DFT results

| compound | symmetry | case | theory | remark | result |
|---|---|---|---|---|---|
| NbKO3 | P4mm | +1% axial strain in the [001] direction | DD-r²SCANH | - | calculated energy gap 3.58 eV |
| CrW2Se4Te2 | P3m1 | -3.6% axial strain in the [0001] direction | rVV10 | not the ground state; doubtful | V/N 22.4 Å³ per atom |
| Mg2Sn2P3As | C2 | +2.25% biaxial strain in the (001) plane | DFT (r2SCAN) | - | V/N 26.3 Å³ per atom |
| PbThLi2Se4 | P2/m | - | TASK | - | calculated energy gap 2.36 eV |